Computed values

K2NaRbAg2Bi2 [Pm] by revPBE0 (remark: doubtful: it includes the strain energy of another functional's geometry) → energy of mixing from K3RbAg2Bi2 and Na3RbAg2Bi2 in the Pm structure 3.362 meV/atom